Simulation summary

According to DFT-PBEsol, Ni3Pt in No. 139 has a plasma energy (carriers by spin, majority) of 4.4 eV, a states at Fermi level (carriers by spin, majority) of 0.22 per eV per atom, an electron phonon coupling lambda (carriers by spin, majority) of 0.083, a transport electron phonon coupling (carriers by spin, majority) of 0.083, a plasma energy (carriers by spin, minority) of 3.9 eV and a states at Fermi level (carriers by spin, minority) of 1.18 per eV per atom.
At the r2SCAN+rVV10 level, C3F4 in No. 60 shows an isochoric specific heat at 298 K of 0.943 J/(g K).